Calculated properties

We ran SevenNet-0 (machine-learned potential) on GdNi2Pd2In (Imm2) and found that its energy of formation is -0.52 eV per atom.